We ran r2SCAN meta-GGA on La2P2SeS (Pnma, no. 62) and found that its volume is 24.3 Å³ per atom.
When the (110) surface of Ca5Pd4Ag (P4/mmm) (9.9 Å film) is calculated with PET-OMAD-S (machine-learned potential), the surface energy is 0.68 J/m².
When ZnAl5S8 (I-4m2) is calculated with r2SCAN meta-GGA, the density of states within about 0.4 eV of the Fermi level is 0.165 states/eV per atom.
We ran optB88-vdW on MgZrAg (P4/nmm, no. 129) and found that its density of states within about 0.2 eV of the Fermi level is 0.416 states/eV per atom.
When a (001) slab of RhPt2Bi4 (C2/m, no. 12) (18.2 Å film) is calculated with HSE06 hybrid DFT, the computed band gap is 0.00 eV.
When I substituting for Te (site 2 of 2) in Ag2ZnSnSTe3 (Cm) (1 in 12) is calculated with MACE-MPA-0 (machine-learned potential), the substitution energy is -0.24 eV.
When a neutral Ga interstitial (Ga(i)) in La2GaAl7 (P4mm, no. 99) (30-atom cell) is calculated with optB86b-vdW, the density of states within about 0.4 eV of the Fermi level is 0.497 states/eV per atom.
When the (010) surface of Ga3Al2P4Sb (Imm2) (7.9 Å film) is calculated with DFT (PBEsol), the surface energy is 0.80 J/m².
When LaLu3O6 (Cm, no. 8) is calculated with DFT (PBEsol), the formation energy is -3.50 eV per atom.
When a neutral Ir-on-Al antisite (IrAl) in CaIrAl4Si2 (P4/mmm, no. 123) (32-atom cell, from the pure elements) is calculated with HSE06 hybrid DFT (remark: doubtful: it includes the strain energy of another functional's geometry), the formation energy is 0.16 eV.
We ran DFT (PBEsol) on the (10-10) surface of CsSnBi (P63mc) (7.9 Å film) and found that its work function is 3.20 eV.
When Al0.25Ga0.75N (alloy) is measured, the optical gap is 4.2 eV (film, nanostructure, 10 K, approximate absorption edge, waveguide layer in GaN quantum dot heterostructure, photoluminescence excitation). When Ga3AlN4 (I-42m, no. 121) is calculated with DFT (PBEsol), the computed widest gap near the Fermi level is 2.302 eV and the computed gap between filled and empty levels is 2.302 eV.
We ran GAM on In-site Cd (CdIn) in ZrPdIn2 (P4/mmm, no. 123) (1 in 16) and found that its density of states within about 0.4 eV of the Fermi level is 0.489 states/eV per atom.
We ran r2SCAN meta-GGA on NbIrNiZn (I-4m2) and found that its lattice constant a is 3.901 Å and its lattice constant c is 7.313 Å.
We ran DD-r2SCANH on a neutral K vacancy defect (VK) in Rb3KAu2Sb2 (Pm, no. 6) (32-atom cell) and found that its largest spin moment on one atom is 0.191 μB.
We ran DFT-LDA on PtAs (P-3m1) and found that its density of states within about 0.4 eV of the Fermi level is 0.404 states/eV per atom.
We ran HSE06 hybrid DFT on Y-site La (LaY) (site 2 of 4) in Y4Sc3InN8 (Imm2, no. 44) (1 in 8) (remark: doubtful: the cell isn't fully relaxed) and found that its computed widest gap near the Fermi level is 1.489 eV and its computed gap between filled and empty levels is 1.489 eV.
When Sb-site Si (SiSb) in KBaSb (F-43m, no. 216) (1 in 8) is calculated with MACE-MPA-0 (machine-learned potential), the substitution energy is 2.53 eV.
We ran DD-r2SCANH on Ta substituting for Zn in wurtzite ZnSe (P63mc) (4.17% Ta) (remark: doubtful: the k-mesh, or the interpolation on it, may be too coarse) and found that its largest spin moment on one atom is 1.298 μB.
We ran SCAN+rVV10 on a neutral Mg-on-Zr antisite in MgZrRhIn (F-43m) (32-atom cell) (remark: doubtful: the moment doesn't fit the electron count, so bands are partly filled on this k-mesh) and found that its net spin moment of the cell is 0.955 μB and its largest spin moment on one atom is 0.052 μB.
We ran rVV10 on Sb-site Ge (GeSb) in BiSbAs2 (R3m, no. 160) (1 in 7) and found that its density of states within about 0.4 eV of the Fermi level is 0.194 states/eV per atom.
When Hg-site In (InHg) (site 3 of 4) in Hg4Zn3Se2Te5 (Cm, no. 8) (1 in 12) is calculated with PET-OMat-S (machine-learned potential), the substitution energy is -0.48 eV.
We ran r2SCAN+SOC on RhCuAg7 (Imm2, no. 44) (remark: doubtful: it includes the strain energy of another functional's geometry) and found that its formation energy is 0.11 eV per atom.
We ran HSE06 hybrid DFT on a (100) slab of MgZn2Se2Te (Imm2, no. 44) (8.3 Å film) and found that its computed smallest direct gap is 3.070 eV.
We ran MACE-MPA-0 (machine-learned potential) on a (100) slab of Y4SiAs2Se (I-4m2, no. 119) (11.5 Å film) and found that its surface energy is 0.73 J/m².
We ran r2SCAN+SOC on the (101) surface of NbAu4 (I4/mmm) (8.6 Å film) and found that its work function is 4.82 eV.
When ZrInSb2 (Amm2, no. 38) is calculated with BLYP, the density of states within about 0.4 eV of the Fermi level is 0.363 states/eV per atom.
We ran r2SCAN meta-GGA on Si-site Al (AlSi) (next to 9 Ir and 1 Ni) in Ir3NiSi2 (Pmc21, no. 26) (1 in 8) and found that its lattice constant a is 3.941 Å, its lattice constant b is 7.492 Å, its lattice constant c is 5.260 Å, its mean distance from the doped site to its 10 nearest neighbours is 2.612 Å and its change in volume per atom is 0.047 %.
We ran DFT (PBEsol) on a (101) slab of Ba3Lu2O6 (I4/mmm, no. 139) (12.6 Å film) and found that its computed band gap is 2.72 eV.
When Ga substituting for Si in Cs2SiH6 (Fm-3m) (1 in 8) is calculated with WC, the net spin moment of the cell is 1 μB and the largest spin moment on one atom is 0.149 μB.
When a neutral Fe vacancy defect (VFe) in FeCo4Al3 (P4/mmm, no. 123) (32-atom cell) is calculated with rev-vdW-DF2, the density of states within about 0.4 eV of the Fermi level is 0.585 states/eV per atom, the spin polarisation near the Fermi level is -4.47 %, the net spin moment of the cell is 14.02 μB and the largest spin moment on one atom is 2.737 μB.
We ran DFT (PBEsol) on a (11-20) slab of BaCuZn2 (R-3m, no. 166) (6.4 Å film) and found that its work function is 2.98 eV.